Br2Cl2Zr (P2, No. 3); LDA (remark: doubtful: it includes the strain energy of another functional's geometry); E_mix (ref. ZrCl4 and ZrBr4, both P2/c): 2.549 meV/atom